Computed values

According to GFN1-xTB (tight binding), fluorite-type CoSi2 (Fm-3m) (+1% uniaxial strain along [111], other dimensions held) has an E_strain of 1.012 meV per atom and a uniaxial stress (tension positive) of 2.320 GPa.
According to SevenNet-l3i5 (machine-learned potential), ThAu (Cmcm) (+3% biaxial strain in the (001) plane, other dimensions held) has an E_strain of 27.28 meV per atom and an average in-plane stress (tensile positive) of 5.022 GPa.
According to DFT (PBEsol), beta-NaS (P63/mmc) (+3% biaxial strain in the (11-20) plane, other dimensions held) has an E_strain of 5.428 meV per atom and an average in-plane stress (tensile positive) of 1.615 GPa.
According to PET-OMat-S (machine-learned potential), tetragonal barium strontium hafnium oxide BaSrHf2O6 (P4/mmm) (+2.4% uniaxial strain along [110]) has an E_strain of 5.827 meV per atom and a uniaxial stress (tension positive) of 5.823 GPa.
At the MACE-MPA-0 (machine-learned potential) level, monoclinic titanium nickel silicide Ti3NiSi4 (Pm) (-4.5% biaxial strain in the (100) plane, other dimensions held) shows an E_strain of 64.22 meV per atom and an average in-plane stress (tensile positive) of -18.21 GPa.
At the vdW-DF-C09 level, monoclinic S3 Sb2 (C2/m) (-1.5% biaxial strain in the (001) plane) shows an E_strain of 2.681 meV per atom and an average in-plane stress (tensile positive) of -1.282 GPa.
At the optB88-vdW level, tetragonal gallium aluminum antimonide Ga2AlSb3 (I-4m2) (+0.75% shear strain between [110] and [001]) shows an E_strain of 0.158 meV per atom and a shearing stress of 0.237 GPa.
At the MEAM (force field) level, L12 PdCu3 (Pm-3m) (+1% biaxial strain in the (001) plane) shows an E_strain of 0.948 meV per atom and an average in-plane stress (tensile positive) of 1.233 GPa.